Q: What does r²SCAN+rVV10 give for the band of the bend of OH bonded to Si (mixed with the Si-O stretch of OH bonded to Si; the lower in wavenumber of 2 such; 3 modes per cell) at the reacting site after the step O-H* + HfCl4 → O-HfCl3* + HCl on a-SiO2 terminated by OH at an areal density of 4.1 nm⁻² (simulation cell of 1.5 nm²) (remark: one small patch, and a learned potential made the glass; the product may have lower forms)?
A: The band composition (share of the assigned motion) is 58 %.

Task: estimate the DFT (PBEsol) result for the band of the skeletal bend at C bonded to O, Ru and W (mixed with the skeletal bend at C bonded to O and W; skeletal bend at W bonded to four C and four Ru; the higher in wavenumber of 2 such; one mode per cell) at the reacting site after the step W(CO)5* → W(CO)4* + CO* (earlier: W(CO)6 dissociates at its bond to CO) on pristine Ru(0001) (simulation cell of 1.0 nm²) (remark: not checked against measurements; the product may have lower forms).
Answer: IIR per cell (E ⊥ surface) 0.0 km/mol

Q: What does r2SCAN meta-GGA give for 4H-SiC (P63mc) doped with cadmium to 3.0×10²¹ cm⁻³ (6.25% of the silicon sites) (periodic array of neutral dopants, site beside 4 C (hexagonal), at the undoped r2SCAN lattice, a competing form, moved to the site beside 4 C (quasi-cubic), site symmetry 3m) (remark: not checked against measurements)?
A: The relative energy ΔE with respect to the lowest-energy configuration of site symmetry 3m is 0.07 eV, the mean radius R1 of the first coordination shell of Cd is 2.137 angstrom, the d_min(Cd–NN) is 2.096 angstrom, the maximum nearest-neighbour distance of Cd is 2.151 angstrom, the Cd off-centering distance is 0.07 angstrom and the total magnetic moment per dopant is 0.66 Bohr magnetons.

Q: What does HSE06 on r²SCAN geometries give for an O atom (bonded to 2 In and 1 Ga at 1.85 to 2.33 Å) in a-In-Ga-O (cation ratio In:Ga = 3:1) (defect-free quenched configuration #7) (remark: such values missed their lab check; a learned potential made the glass)?
A: The ¹⁷O quadrupole coupling constant (C_Q) is 5.61 MHz.

Task: estimate the optB88-vdW//rev-vdW-DF2 result for CH3CH(CH3)NCCH3 adsorbed on Ni/Si-terminated NiSi(010) (axes b < a < c) (remark: the same calculation in rev-vdW-DF2 missed its lab check).
Answer: formation energy w.r.t. CH4(g) + NH3(g) + H2(g) 2.65 eV

Q: What does r²SCAN with HSE06 band edges give for W_i in cubic MgZn7Se8 [#216] (ordered phase of the alloy) (remark: a lower state may be missing; spin-orbit coupling matters here, and is left out; less sure for a partly filled d or f shell; an unsure finite-size correction; the host's gap may be too narrow)?
A: The triple donor level (+3/+2) above Ev is 0.85 eV and the triple donor level (+3/+2) below Ec is 1.65 eV.

Task: estimate the r²SCAN+rVV10//rev-vdW-DF2 result for an adlayer of hfac on Al/Cu-terminated η2-CuAl(001) (axes b < c < a) (1.48 nm² cell, hfac: hexafluoroacetylacetonate) (remark: not checked against measurements; at best metastable in rev-vdW-DF2).
Answer: adlayer formation energy per adsorbate at 0.7 nm⁻², from H2O(g), CH4(g), HF(g) and H2(g) 7.36 eV and adlayer formation energy per adsorbate at 2.0 nm⁻², from H2O(g), CH4(g), HF(g) and H2(g) 7.65 eV

Q: What does r²SCAN ΔSCF on r²SCAN+rVV10 geometries give for a surface Hf atom (bonded to 6 O, and to N of the adsorbate; 3.2 Å below the adsorbate-free surface's top heavy atom) beside intact adsorbed SiH3(NEt2) on HfO2 (amorphous, 6.7 surface OH per nm²) (surface coverage 0.84 nm⁻²) (remark: its lab check passed, but had no case like this; one small patch, and a learned potential made the glass; less sure for a transition metal in a compound)?
A: The ΔBE(Hf 4f7/2) vs. the substrate peak is 0.31 eV, the initial-state Hf 4f7/2 chemical shift referenced to the substrate signal is 0.31 eV and the final-state contribution to the Hf 4f7/2 core-level shift relative to the substrate peak is 0.00 eV.